Calculated properties

compound & system & functional & remark & bond-averaged N-Cu ICOHP for added N atoms with Cu coordination number 4 [eV] & ICOBI bond index of the N–Cu bonds, averaged over added N with Cu coordination number 4 \\
\hline
N adsorbed on clean Cu(110), coverage 2.8 nm⁻² & 0.72 nm² cell & r2SCAN+rVV10 & from a provisional projection & -3.25 & 0.40 \\